Simulation summary

wurtzite AlN (P63mc), vacancy of Al next to interstitial H, charge -2, atom: N with 3 Al at 1.79 to 1.80 Å, 2.1 Å from the defect by r2SCAN => Bader charge of N (ground state) -2.32 e, change in the Bader charge of N (from the perfect crystal) 0.08 e
amorphous Si3N4 with 4.3 NH2 and 4.3 NH per nm², surface N atom (bonded to 2 H and Si, and to Hf of the adsorbate; 0.1 Å above the adsorbate-free surface's top heavy atom) beside reacted HfI4 (split into HfI3 (on N) and I (on Si)), coverage 0.86 per nm² by r2SCAN on r2SCAN+rVV10 geometries (remark: one small patch, and a learned potential made the glass; the surface is metastable, as it has a lower form; other products may be lower) => Bader charge of N (ground state) -1.66 e, Bader charge of N (with the core hole, counting its charge) -1.47 e
Mo(110), with half a layer of O in threefold hollows (2×1), N atom (bonded to 2 N, and to 2 Mo of the surface) of intact adsorbed benzotriazole, coverage 0.89 per nm² by r2SCAN on r2SCAN+rVV10 geometries => Bader charge of N (ground state) -0.27 e, Bader charge of N (with the core hole, counting its charge) -0.56 e, adsorbate's gain of Bader electrons with the core hole (which overstates the charge transfer) 1.05
amorphous SiO2 with 4.1 OH per nm², N atom (in C12H33HfN4; bonded to H, 2 C and Hf; donating an H bond to O) of reacted Hf(NEtMe)4 (turned into C12H33HfN4 (with H from the slab, on O)), coverage 0.69 per nm² by r2SCAN on r2SCAN+rVV10 geometries (remark: one small patch, and a learned potential made the glass; the surface is metastable, as it has a lower form; other products may be lower) => Bader charge of N (ground state) -1.18 e, Bader charge of N (with the core hole, counting its charge) -1.19 e, adsorbate's gain of Bader electrons with the core hole (which overstates the charge transfer) 0.06